Within r2SCAN+rVV10, V_Ba^× in double perovskite Ba2LiOsO6 (40-site supercell) is found to have a density of states within about 0.4 eV of the Fermi level of 0.426 states/eV per atom. A (010) surface slab of Au6Ag5Sn (thickness ≈ 9 Å, indexed as {11-20} in the underlying hexagonal cell) was studied in DFT-PBEsol, where its density of states within about 0.2 eV of the Fermi level equals 0.321 states/eV per atom. Hf_Zr in cubic ScZrF6 (space group #225) (1 in every 4 substituted) was studied in DFT-r2SCAN (remark: doubtful), where its substitution energy equals -0.05 eV. Within DFT-HSE06, the (110) surface of Sc5Co4Cu (space group P4/mmm) (6.5 Å film) is found to have a work function of 3.72 eV. Within DFT-HSE06, a (11-20)-oriented trigonal Mg6Pd2Zn surface (space group #164) (film thickness 9.2 Å) is found to have a work function of 3.89 eV. Within optPBE-vdW, Cd_In (site 2 of 4) in monoclinic In4GaAl3N8 (space group #6) (1 in every 8 substituted) (remark: doubtful: it includes the strain energy of another functional's geometry) is found to have a substitution energy of 1.94 eV. Within DFT-r2SCAN, V_Au^× in monoclinic PdAu2Sn2 (space group #15) (30-site supercell) is found to have a density of states within about 0.4 eV of the Fermi level of 0.357 states/eV per atom. Within DFT-HSE06, V_Ta^× in a sheet of TaPdNiTe3 (36-site supercell) is found to have a density of states within about 0.4 eV of the Fermi level of 0.364 states/eV per atom. Ta substituting for Sn in CoSn2 (space group I4/mcm) (1 in 16) was studied in DFT-r2SCAN, where its substitution energy equals 0.15 eV. Si4GeSn3 (space group P3m1) was studied in MVS, where its density of states within about 0.4 eV of the Fermi level equals 0.038 states/eV per atom. Within TASK, rhombohedral MnB2GeO6 (space group #148) is found to have a largest spin moment on one atom of 4.676 μB. Within DFT-r2SCAN, the (100) surface of Zr3GeO (space group Cmcm) (3.5 Å film) is found to have a work function of 3.37 eV. Sc_Co^× in cubic ScCo2 (space group #227) (24-site supercell) was studied in HSEsol (remark: doubtful: the cells may be in different spin or electronic states, so their differences needn't come from the stated change), where its density of states within about 0.4 eV of the Fermi level equals 0.408 states/eV per atom, its spin polarisation near the Fermi level equals 0.13 %, its net spin moment of the cell equals 17.83 μB and its largest spin moment on one atom equals 1.845 μB. cubic MgZrRhIn (space group #216) was studied in DFT-PBEsol, where its energy of formation equals -0.49 eV/atom. Within HSE06+D3, a sheet of Hf3TiS4Se4 (space group Pm) (1 layer) is found to have a cleavage energy of 0.25 J/m2. a (100)-oriented tetragonal Na2TlPO4 surface (space group #121) (film thickness 14.1 Å) was studied in DFT (LDA) (remark: doubtful: it includes the strain energy of another functional's geometry), where its surface energy equals 0.62 J/m2. Within DFT (LDA), Cs2PtH4 (space group P42/mnm) is found to have a calculated smallest direct gap of 3.177 eV. Within DFT-HSE06, V_Nb^× in hexagonal Hf5NbN6 (space group #187) (relative to the pure elements, supercell of 48 atoms) (remark: doubtful: it includes the strain energy of another functional's geometry) is found to have a defect formation energy of 3.20 eV. Within DFT-r2SCAN, a (110)-oriented cubic NiCuAl2 surface (space group #225) (film thickness 6.2 Å) is found to have a density of states within about 0.2 eV of the Fermi level of 0.386 states/eV per atom. Within rVV10, Mo_Se^× (site 1 of 4) in trigonal TaMoS2Se2 (space group #156) (36-site supercell) is found to have a density of states within about 0.4 eV of the Fermi level of 0.492 states/eV per atom. Within SOGGA11, In_Sn in tetragonal SnTe3 (space group #123) (1 in every 8 substituted) (remark: doubtful: it includes the strain energy of another functional's geometry) is found to have a substitution energy of 0.03 eV. Within HSE12, AgSeSTaO7 (space group Ama2) (remark: doubtful: it includes the strain energy of another functional's geometry) is found to have an energy of mixing from AgSe2TaO7 and AgS2TaO7 in the Cmcm structure of 1.636 meV/atom. Within WC, the (100) surface of Ag2TeI4 (space group I4/m) (16.0 Å film) (remark: doubtful: it includes the strain energy of another functional's geometry) is found to have a surface energy of 0.27 J/m2. In3Ga3SSe5 (space group Cm) was studied in r2SCAN+rVV10, where its calculated smallest direct gap equals 1.118 eV. a (100)-oriented layered perovskite Sr2TiO4 surface (film thickness 3.9 Å) was studied in DFT-PBEsol, where its surface energy equals 0.86 J/m2. Within PET-MAD-S 1.6 (machine-learned potential), CdHgZn2Te3Se (space group Pm) is found to have a shear modulus (Hill average) of 17.60 GPa, a Young's modulus (Hill average) of 46.65 GPa, a highest zone-centre vibration of the computed cell of 196.8 cm⁻¹, an energy of mixing from CdHgZn2Te4 and CdHgZn2Se4 in the Pm structure of -4.485 meV/atom, a Poisson's ratio (Hill average) of 0.325 and a longitudinal speed of sound in a polycrystal of 3.309 km/s. Within DFT-PBEsol, a (101)-oriented tetragonal Nb5WMn4 surface (space group #123) (film thickness 12.0 Å) is found to have a surface energy of 3.13 J/m2. Within GLLB-SC, cubic BeZn3S4 (space group #215) is found to have a mean electron mass of 0.25 m_e. Within DFT (LDA), Nb substituting for Ti in TiTaCr4 (space group F-43m) (1 in 4) is found to have a density of states within about 0.4 eV of the Fermi level of 0.870 states/eV per atom. hexagonal Ti3Ir2In3 (space group #189) was studied in DFT-r2SCAN, where its lattice constant a equals 7.339 Å, its lattice constant c equals 3.029 Å, its density equals 10.26 g/cm³, its mean distance to the nearest neighbour equals 2.748 Å and its shortest distance between two atoms equals 2.671 Å. Sb_Hf (site 1 of 2) in trigonal Pb3Hf2TiO9 (space group #156) (1 in every 4 substituted) was studied in DFT-r2SCAN (remark: doubtful: two programs disagree under PBEsol), where its lattice constant c equals 7.164 Å and its mean distance from the doped site to its 6 nearest neighbours equals 2.110 Å. Within DFT-PBEsol, In_Hg in tetragonal HgGaAlTe4 (space group #82) (1 in every 5 substituted) is found to have a calculated widest gap near the Fermi level of 1.022 eV and a calculated gap between filled and empty levels of 0.000 eV.